{"formula": "orthorhombic SrLaAu3", "sg": "Cmcm", "case": "(001)-oriented surface, 9.1 Å film", "xc": "r2SCAN+rVV10", "density of states within about 0.2 eV of the Fermi level [states/eV per atom]": 0.635}
{"formula": "MgCd3S4", "sg": "P-43m", "xc": "GGA-PBEsol", "bulk modulus [GPa]": 61}
{"formula": "gamma-InSe", "sg": "R3m", "case": "Ni_In (site 2 of 2), 1 in 14", "xc": "r2SCAN+rVV10", "remark": "doubtful: the moment doesn't fit the electron count, so bands are partly filled on this k-mesh", "net spin moment of the cell [μB]": 1.25, "largest spin moment on one atom [μB]": 0.959}
{"formula": "hexagonal Sc3RhAl3Si2", "sg": "P-62m", "xc": "vdW-DF-cx", "remark": "doubtful: it includes the strain energy of another functional's geometry", "formation energy [eV per atom]": -0.9}